Bi₂Ga₂Pt₄ZrHf₃ (C2, monoclinic)
functional: r2SCAN+D3(BJ)-ATM
directionally averaged hole effective mass (harmonic mean): 0.370 mₑ
energy relative to the composition-weighted average of Zr₂Pt₂GaBi and Hf₂Pt₂GaBi in their I-42d forms: -0.365 meV atom⁻¹

Sn₁₂CuAu₆ (R-3, rhombohedral), (11-20) facet, 12.1 Å film
functional: DFT (r2SCAN)
average distance from each atom to its closest neighbor: 2.704 angstrom
slab thickness between the outermost nuclei: 10.26 angstrom
minimum atomic pair distance r_min: 2.597 angstrom

InMg₂SrGe (I4mm, tetragonal)
functional: r2SCAN+SOC
calculated band gap: 0.00 eV

GaBN₂ (P3m1, trigonal), (11-20) facet, 8.6 Å film
functional: DFT (PBEsol)
surface energy: 0.63 J m⁻²

AlGa₃Sb₄ (P-4m2, tetragonal), Zn(Ga) (site 1 of 2), 1 in 12
functional: MS1
remark: doubtful: it includes the strain energy of another functional's geometry
energy of substitution: 0.47 eV

Pt3Cu5 (Cmmm), Li substituting for Cu (site 1 of 3), 1 in 20
functional: DFT (r2SCAN)
density of states within about 0.4 eV of the Fermi energy: 0.635 states/eV per atom

ZnSO4 (Pnma), As substituting for O (site 2 of 3), 6.25% As
functional: DFT (PBEsol)
net spin magnetic moment per cell: 1 Bohr magnetons
maximum atom-resolved spin moment: 0.375 Bohr magnetons

C₂NH₈Br (P2₁/m, monoclinic), Cl(Br), 1 in 4
functional: DD-RSH-CAM
calculated widest band gap in the vicinity of the Fermi level: 8.385 eV
calculated energy gap between occupied and unoccupied states: 8.385 eV

TmSeO₃Cl (Pnma, orthorhombic), (010) facet, 6.9 Å film
functional: HISS
maximum atom-resolved spin moment: 1.969 Bohr magnetons

Zr2MoRh (Fm-3m), neutral Mo-on-Zr antisite, 32-atom cell, from the pure elements
functional: LAK
remark: doubtful: it includes the strain energy of another functional's geometry
E_form: 0.26 eV

potassium gold(III) chloride (KAuCl₄) (P2₁/c, monoclinic)
functional: hybrid DFT (HSE06)
remark: doubtful
calculated widest band gap in the vicinity of the Fermi level: 2.890 eV

AlIn₂Sb₃ (Pmmn, orthorhombic), (001) facet, 10.5 Å film
functional: WC
calculated band gap: 0.00 eV

RuLaSi₂ (P2₁/m, monoclinic), (010) facet, 6.1 Å film
functional: r2SCAN+SOC
density of states within about 0.2 eV of the Fermi energy: 0.501 states/eV per atom

FeSbSe (P21/c)
functional: hybrid DFT (HSE06)
calculated band gap: 1.16 eV

Cd₄MgTe₅ (R3m, rhombohedral), (11-20) facet, 9.2 Å film
functional: DFT (PBEsol)
ionization potential: 5.40 eV

AlIrRuTi (F-43m, cubic)
functional: hybrid DFT (HSE06)
calculated smallest valence-to-conduction band gap at the same k-point: 1.031 eV
directionally averaged hole effective mass (harmonic mean): 0.225 mₑ

Na3CrH6 (R-3)
functional: r2SCAN+rVV10
calculated widest band gap in the vicinity of the Fermi level: 3.073 eV
calculated energy gap between occupied and unoccupied states: 3.073 eV

Pt₃Fe (I4/mmm, tetragonal)
functional: DFT (PBEsol)
net magnetic moment μ: 0.94 μB/atom
experimental value: Pt3Fe (disordered, Fm-3m): saturation moment per atom = 1 μB (disordered by plastic deformation, 24.9 at.% Fe)

Sr2ZnWO6 (I4/m)
functional: DFT (r2SCAN)
calculated band gap: 3.41 eV

InZnY₂ (Fm-3m, cubic), Hᵢ (q = 0), 32-atom cell, from the pure elements
functional: DFT-LDA
remark: doubtful: it includes the strain energy of another functional's geometry
E_form: -0.38 eV

Sn₂MnHf₆ (P-62m, hexagonal), Ga(Sn), 1 in 6
functional: PET-OMAD-S (machine-learned potential)
energy of substitution: 0.12 eV

MoV₂O₆ (P4₂/mnm, tetragonal)
functional: WC
density of states within about 0.4 eV of the Fermi energy: 0.592 states/eV per atom

WCaRa₂O₆ (Fm-3m, cubic)
functional: DFT (PBEsol)
calculated band gap: 2.80 eV

Ge₂Si₅C₅ (P3m1, trigonal), Va(Ge) (q = 0) (3-fold site), 48-atom cell
functional: DFT (PBEsol)
density of states within about 0.4 eV of the Fermi energy: 0.208 states/eV per atom